Computed values

formula	system	functional	remark	log10 of the rate constant of the reaction from the adsorbed state in s⁻¹ (250 °C)
methylated amorphous SiO2 (a model of SiOCH), with 2.8 Si-CH3 and 1.4 OH per nm²	reaction O-[C6H15Si]* + Ru(EtCp)2 → O-Ru(EtCp)* + [C6H15Si]EtCp (Ru(EtCp)2 = bis(ethylcyclopentadienyl)ruthenium) at a full inhibitor layer of butyl(dimethylamino)dimethylsilane (bound by SiMe2(nBu)(NMe2) + H* → SiC6H15* + C2H7N; 0.7 per nm²), 1.45 nm² cell, gas at 10 Pa	transition-state theory on optB88-vdW//r²SCAN+rVV10	not checked against measurements; a higher saddle may lie on the way; from a constrained structure, not a true saddle; one patch of a glass that a learned potential made; the slab may have a lower form; with estimated vibrations	-21.6